We ran MACE-MPA-0 (machine-learned potential) on RuPt$_5$Al$_6$ (#12) and found that its ΔH$_f$ is -0.94 eV/atom.
When HfTe2 (P63mc) (at 6 GPa) is calculated with r²SCAN+D3(BJ), the electronic density of states near the Fermi level (within about 0.2 eV) is 0.279 states/eV per atom.